DFT results

According to rVV10, Sn$_{3}$S$_{5}$Se in #156 (remark: doubtful: it relaxed to a cell whose proportions differ from the given one's by over 8%) has a frequency of the lowest Γ-point optical mode (negative values denote imaginary frequencies) of -85.92 cm-1.
According to LDA, NiAl3 in C2/m has a frequency of the lowest Γ-point optical mode (negative values denote imaginary frequencies) of 108.1 cm-1.
According to PBEsol, ZrNbZn$_{6}$ in #123 has a frequency of the lowest Γ-point optical mode (negative values denote imaginary frequencies) of 100.3 cm-1, a phonon contribution to the basal-plane electrical resistivity at room temperature of 25.67 micro-ohm cm, a c-axis electron-phonon resistivity at room temperature of 29.92 micro-ohm cm, a λ of 0.352 and an electronic MFP λ$_{e}$ (T = 300 K) of 6.539 nm.
According to SevenNet-0 (machine-learned potential), Ca2CdTe2S in Immm has a frequency of the lowest Γ-point optical mode (negative values denote imaginary frequencies) of -71.54 cm-1.
At the PBEsol level, ScTaTi$_{2}$P$_{2}$ in #107 shows a frequency of the lowest Γ-point optical mode (negative values denote imaginary frequencies) of 134.2 cm-1, a phonon contribution to the basal-plane electrical resistivity at room temperature of 21.23 micro-ohm cm, a c-axis electron-phonon resistivity at room temperature of 287.4 micro-ohm cm, a λ of 0.276 and an electronic MFP λ$_{e}$ (T = 300 K) of 6.863 nm.
At the PBEsol level, CdBe$_{4}$S$_{2}$Se$_{3}$ in #44 (+3% axial strain along [010] at fixed cross-section) shows a frequency of the lowest Γ-point optical mode (negative values denote imaginary frequencies) of 50.93 cm-1, a one-third of the trace of the high-frequency dielectric tensor of 6.222 and a directionally averaged long-wavelength refractive index of 2.494.
At the r2SCAN level, Li$_{2}$HgSiTe$_{4}$ in #121 shows a frequency of the lowest Γ-point optical mode (negative values denote imaginary frequencies) of 33.08 cm-1.
At the PBEsol level, PbCdSe$_{2}$ in #166 (+1% uniaxial strain parallel to [0001]) shows a frequency of the lowest Γ-point optical mode (negative values denote imaginary frequencies) of 62.24 cm-1, an average lattice thermal conductivity at room temperature of 1.369 W/(m·K), a basal-plane (⊥ c) lattice thermal conductivity at room temperature of 1.294 W/(m·K), a κ$_{L}$ along the c axis at room temperature of 1.520 W/(m·K) and a lattice thermal conductivity (κ$_{xx}$ + κ$_{yy}$ + κ$_{zz}$)/3 at room temperature with one isotope per element of 1.373 W/(m·K).
At the rVV10 level, Se$_{2}$S in #5 (+0.5% biaxial strain parallel to (010)) (remark: doubtful: it relaxed to a cell whose proportions differ from the given one's by over 8%) shows a frequency of the lowest Γ-point optical mode (negative values denote imaginary frequencies) of 117.7 cm-1.
At the r2SCAN level, YAgS2 in P2/m shows a frequency of the lowest Γ-point optical mode (negative values denote imaginary frequencies) of 29.07 cm-1, a one-third of the trace of the high-frequency dielectric tensor of 6.181 and a directionally averaged long-wavelength refractive index of 2.486.
At the HSE06 level, Hf2V3Pt in R-3m (-1.5% uniaxial strain along [0001]) shows a frequency of the lowest Γ-point optical mode (negative values denote imaginary frequencies) of 116.5 cm-1.
At the PET-OMAD-S+D3(BJ) (machine-learned potential) level, In$_{2}$AlP$_{2}$As in #119 (+1.6% biaxial strain parallel to (001)) shows a frequency of the lowest Γ-point optical mode (negative values denote imaginary frequencies) of 52.88 cm-1, an average lattice thermal conductivity at room temperature of 16.79 W/(m·K), a basal-plane (⊥ c) lattice thermal conductivity at room temperature of 19.62 W/(m·K) and a lattice thermal conductivity (κ$_{xx}$ + κ$_{yy}$ + κ$_{zz}$)/3 at room temperature with one isotope per element of 16.81 W/(m·K).
According to SevenNet-l3i5 (machine-learned potential), HfTaIr2 in Pm has a frequency of the lowest Γ-point optical mode (negative values denote imaginary frequencies) of 60.79 cm-1.
At the r2SCAN level, Ti3MoAl2C2 in P3m1 shows a frequency of the lowest Γ-point optical mode (negative values denote imaginary frequencies) of 95.59 cm-1.
At the r2SCAN+D3(BJ) level, GeTe in Cmc21 (on the lattice of SiTe) shows a frequency of the lowest Γ-point optical mode (negative values denote imaginary frequencies) of 16.55 cm-1.
According to SevenNet-l3i5 (machine-learned potential), TaNb$_{3}$N$_{4}$ in #35 has a frequency of the lowest Γ-point optical mode (negative values denote imaginary frequencies) of 152.2 cm-1.
According to PET-OMAD-S (machine-learned potential), SrMg$_{2}$PAs in #107 has a frequency of the lowest Γ-point optical mode (negative values denote imaginary frequencies) of 54.64 cm-1.
At the vdW-DF-C09 level, stannite Cu$_{2}$HgGeS$_{4}$ in #121 shows a frequency of the lowest Γ-point optical mode (negative values denote imaginary frequencies) of 42.48 cm-1.
Experimentally, Ga0.8In0.2Sb (alloy, F-43m) has a thermal conductivity of 0.068 W/(cm K) (polycrystal, 300 K). According to r2SCAN, InGa$_{4}$Sb$_{5}$ in #44 has a frequency of the lowest Γ-point optical mode (negative values denote imaginary frequencies) of 42.61 cm-1, an average lattice thermal conductivity at room temperature of 16.02 W/(m·K) and a lattice thermal conductivity (κ$_{xx}$ + κ$_{yy}$ + κ$_{zz}$)/3 at room temperature with one isotope per element of 16.21 W/(m·K).
According to PBEsol, MoSiGe in #153 (at a pressure of 6 GPa) has a frequency of the lowest Γ-point optical mode (negative values denote imaginary frequencies) of 153.4 cm-1.
According to r2SCAN, ordered In0.75Al0.25Bi in Pm has a frequency of the lowest Γ-point optical mode (negative values denote imaginary frequencies) of 19.57 cm-1.
As measured, unstrained Bi2O3 (α (bismite), P21/c) has a refractive index of 2.42 (at 589 nm). At the PBEsol level, α-Bi$_{2}$O$_{3}$ in #14 (+1.6% biaxial strain parallel to (001)) shows a frequency of the lowest Γ-point optical mode (negative values denote imaginary frequencies) of 40.33 cm-1, a one-third of the trace of the high-frequency dielectric tensor of 6.730 and a directionally averaged long-wavelength refractive index of 2.594.
According to PBEsol, Sn$_{2}$Si$_{3}$C$_{3}$ in #6 (-0.5% biaxial strain parallel to (100)) has a frequency of the lowest Γ-point optical mode (negative values denote imaginary frequencies) of 80.39 cm-1.
According to HSE06, CuSc$_{2}$O in #160 ((0001)-plane biaxial strain: +3%, cell clamped out of plane) has a frequency of the lowest Γ-point optical mode (negative values denote imaginary frequencies) of 135.6 cm-1.
At the MEAM (force field) level, VPt$_{3}$ in #221 (+3% axial strain along [001] at fixed cross-section) shows a frequency of the lowest Γ-point optical mode (negative values denote imaginary frequencies) of 110.5 cm-1.
In experiments on Bi2Te3 (R-3m), the thermal conductivity is 2 W/(m K) (single crystal, 2.3e+19 carriers per cm³, in the basal plane, 300 K, n-type). In experiments on Bi2Te3 (hexagonal layered, R-3m) at ambient pressure, the thermal conductivity is 2 W/(m K). In experiments on Bi2Te3 (rhombohedral, R-3m) at ambient pressure, the thermal conductivity is 0.7 W/(m K) (along c, approximate value). At the rVV10 level, rhombohedral Bi$_{2}$Te$_{3}$ (at a pressure of 3 GPa) shows a frequency of the lowest Γ-point optical mode (negative values denote imaginary frequencies) of 44.54 cm-1, an average lattice thermal conductivity at room temperature of 2.780 W/(m·K), a basal-plane (⊥ c) lattice thermal conductivity at room temperature of 2.877 W/(m·K), a κ$_{L}$ along the c axis at room temperature of 2.585 W/(m·K) and a lattice thermal conductivity (κ$_{xx}$ + κ$_{yy}$ + κ$_{zz}$)/3 at room temperature with one isotope per element of 2.805 W/(m·K).
At the rVV10 level, Y$_{2}$SSe$_{2}$ in #166 (lattice fixed to that of Bi$_{2}$SSe$_{2}$) shows a frequency of the lowest Γ-point optical mode (negative values denote imaginary frequencies) of 49.68 cm-1.
According to r2SCAN, SrCaF$_{4}$ in #65 has a frequency of the lowest Γ-point optical mode (negative values denote imaginary frequencies) of 29.86 cm-1, a one-third of the trace of the high-frequency dielectric tensor of 2.002 and a directionally averaged long-wavelength refractive index of 1.415.
According to MACE-MPA-0 (machine-learned potential), LiCa$_{2}$AsO in #123 has a frequency of the lowest Γ-point optical mode (negative values denote imaginary frequencies) of 81.51 cm-1.
At the r2SCAN level, LaYRu2Co2B4 in C222 (-0.75% uniaxial strain along [100]) shows a frequency of the lowest Γ-point optical mode (negative values denote imaginary frequencies) of 108.8 cm-1.
According to r2SCAN, VMoPt$_{4}$ in #47 (lattice fixed to that of NbMoPt$_{4}$) has a frequency of the lowest Γ-point optical mode (negative values denote imaginary frequencies) of 64.35 cm-1.
At the PBEsol level, NaNbF$_{6}$ in #225 (lattice fixed to that of InNbF$_{6}$) shows a frequency of the lowest Γ-point optical mode (negative values denote imaginary frequencies) of -41.02 cm-1.